| formula | symmetry | method | result |
|---|---|---|---|
| monoclinic Ag<sub>2</sub>CuPd<sub>6</sub> | C2/m | r2SCAN | mean interband ε2 from 800 to 2500 nm 50 |
| orthorhombic Hg<sub>2</sub>TlBr<sub>5</sub> | Cmcm | r2SCAN+rVV10 | volume 32 Å³ per atom |
| Y3ScC2Te2 | P3m1 | r2SCAN | states at the Fermi level per eV per atom of its element (Y 4d) 0.16; states at the Fermi level per eV per atom of its element (Sc 3d) 0.14; states at the Fermi level per eV per atom of its element (C 2p) 0.038; states at the Fermi level per eV per atom of its element (Te 5s) 0.001; states at the Fermi level per eV per atom of its element (Te 5p) 0.11 |
| tetragonal Cr<sub>4</sub>W<sub>3</sub> | I4/mmm | r2SCAN | mean Bader basin volume (W) 16.8 Å³; mean Bader basin volume (Cr) 11.7 Å³ |